Computed values

crystal & symmetry & case & theory & remark & separation of the neighboring tantalum atoms pulled apart most under tensile loading to 20% strain [Å] & separation of the neighboring tantalum atoms pulled apart most under tensile loading to 22.5% strain [Å] & separation of the neighboring tantalum atoms pulled apart most under tensile loading to 25% strain [Å] & separation of the neighboring tantalum atoms pulled apart most under tensile loading to 27.5% strain [Å] & separation of the neighboring tantalum atoms pulled apart most under tensile loading to 30% strain [Å] & separation of the neighboring tantalum atoms pulled apart most under tensile loading to 32.5% strain [Å] \\
\hline
Ta (tantalum metal) & Im-3m & uniaxial tension along [111] superimposed on a constant hydrostatic tensile stress of 2 GPa, other stress components relaxed, stress and strain relative to the hydrostatic state & r²SCAN & the structure may change to another form before the highest stress; past the first instability in r2SCAN & 3.444 & 3.516 & 3.588 & 3.659 & 3.731 & 3.803 \\